Formula; Symmetry; Method; Altermagnetic (AM) stabilisation energy ΔE = min(E_non-AM) − min(EAM) [meV per magnetic atom]
Mn2TiO6; P42/mnm; r²SCAN; -8.9
LaCrO3 (lanthanum chromium oxide); Imma; r2SCAN+U; 15.8